First-principles data

With r²SCAN, we obtain for orthorhombic AuGeNbO₅ (Pca2₁, No. 29) a formation energy of -1.88 eV per atom. With r²SCAN, we obtain for orthorhombic BaY₃Si₂ (Imm2, No. 44) a formation energy of -0.43 eV per atom. With r²SCAN, we obtain for rhombohedral Nb₄C₃N (R3̄m, No. 166) a formation energy of -0.80 eV per atom. With r2SCAN+rVV10, we obtain for tetragonal Ru₂O₂(SO₄) (P4₂/mbc, No. 135) a formation energy of -1.03 eV per atom. With r²SCAN, we obtain for Ta2VN5 (C2/m) a formation energy of -1.06 eV per atom. With r²SCAN, we obtain for hexagonal ThGaSi (P6/mmm, No. 191) a formation energy of -0.69 eV per atom. Calculations on ScSbF6 (Imm2) with r2SCAN+rVV10 yield a formation energy of -3.35 eV per atom. With r2SCAN+rVV10, we obtain for monoclinic Ni₂Sb₂Se₅ (C2/m, No. 12) a formation energy of -0.28 eV per atom. Calculations on CdInTiF6 (P1) with r2SCAN+U yield a formation energy of -2.83 eV per atom. Calculations on orthorhombic Nb₄Si₃ (Cmcm, No. 63) with r²SCAN yield a formation energy of -0.55 eV per atom. Calculations on orthorhombic BiFe₁₂O₁₉ (Cmcm, No. 63) with r2SCAN+U yield a formation energy of -1.64 eV per atom. Calculations on orthorhombic In₃C (Pmma, No. 51) with r²SCAN yield a formation energy of 0.03 eV per atom.